DFT results

formula; case; functional; remark; center-to-ligand d_min(Co–F) [Å]; maximum Co–F distance (central atom to ligand) [Å]; θ_min(F–Co–F) [degrees]; maximum F-Co-F angle [degrees]
gaseous CoF4⁺; septet, cation of: cobalt tetrafluoride; ωB97X-D3(BJ); a ground state's spin is unsure; 1.681; 2.120; 93; 118